DFT results

When a Bi atom occupying a Zn lattice site (Bi_Zn) in MgZn3Se4 [P-43m, no. 215] (an ordered alloy) is calculated with DFT (r2SCAN), the distance from the Bi atom to its nearest neighbour, Se (charge 0) is 2.80 Å and the displacement of the Bi atom from the lattice site (charge 0) is 0.67 Å.